Simulation summary

When MnC4N6 (manganese dicyanamide) (space group Pnnm, No. 58) is calculated with DFT-r2SCAN, the hole effective mass along c is 38 m_0.
When C10H14DyN3O10 (space group P-1, No. 2) is calculated with r2SCAN+rVV10, the average electron effective mass is 24.00 m_0.
We ran DFT-HSE06 on MgMo2O2(PO4)2 (space group P1, No. 1) and found that its calculated direct band gap is 1.61 eV.
We ran DFT-r2SCAN on Na4PtIn3O8 (space group C2/m) and found that its hole mass 27° off [101] is 7.1 m_0, its hole mass along the b-axis is 18 m_0 and its hole mass 9° off [10−1] is 32 m_0.
When Pt2Au3Zn4 (space group C2/m) is calculated with DFT-r2SCAN, the volume-normalised absorption cross-section of a small spherical particle in water over 400–700 nm is 24 μm²/μm³ and the volume-normalised absorption cross-section of a small spherical particle in water over 700–1350 nm is 3.7 μm²/μm³.
We ran r2SCAN+U on Y2NiF8 (space group C2/m) and found that its elastic constant C11 is 208 GPa, its elastic constant C12 is 31.3 GPa, its elastic constant C13 is 83.0 GPa, its elastic constant C22 is 217 GPa, its elastic constant C23 is 60.6 GPa and its elastic constant C33 is 120 GPa.
When Ca3PtP2 (space group Pnma) is calculated with DFT-r2SCAN, the cohesive energy including spin-orbit coupling is 4.24 eV per atom.
When Ca3In2Br8 (space group C2/m, No. 12) is calculated with r2SCAN+rVV10, the principal component of the electric field gradient at the indium site is -2.05 ×10²¹ V/m², the EFG asymmetry (In) is 0.00, the In quadrupolar coupling constant CQ (absolute value) is 38.2 MHz and the highest In NQR frequency is 6.37 MHz.
We ran DFT-r2SCAN on TlMgGaF6 (space group Imma) and found that its formation energy relative to the convex hull is 0.0 meV/atom, its atomization energy per atom is 4.36 eV per atom, its density ρ is 5.21 g cm⁻³ and its formation energy with SOC is -3.013 eV per atom.
We ran DFT-r2SCAN on ErCuGe (space group P63mc, No. 186) and found that its shear modulus μ is 63.6 GPa, its Young's modulus (Y) is 158 GPa, its Poisson ratio is 0.24, its density ρ is 9.24 g cm⁻³, its inverse volume compressibility is 95.7 GPa and its universal anisotropy is 0.65.
When LaIrAl3 (space group I4mm, No. 107) is calculated with DFT-r2SCAN, the volume-normalised absorption cross-section of a small spherical particle in water over 400–700 nm is 21 μm²/μm³ and the volume-normalised absorption cross-section of a small spherical particle in water over 700–1350 nm is 5.3 μm²/μm³.
We ran r2SCAN + spin-orbit coupling on C22H32MnN12O10 (space group P-1, No. 2) and found that its MAE per unit volume is 0.0022 MJ/m³, its MCA energy is 0.0091 meV per magnetic atom and its spin-only magnetisation is 0.09 T.